DFT results

We ran r2SCAN with the gap of HSE06, with independent particles on Y4Ti3SnO14 [R-3m] and found that its maximum principal index of refraction at λ = 450 nm is 2.22.

When Al2MgGeN4 [I-42m] is calculated with r2SCAN with the gap of HSE06, with independent particles, the maximum principal index of refraction at λ = 450 nm is 2.16.

We ran r2SCAN with the gap of HSE06, with independent particles on GaLaBaO4 [Cmc2_1] and found that its maximum principal index of refraction at λ = 450 nm is 2.09.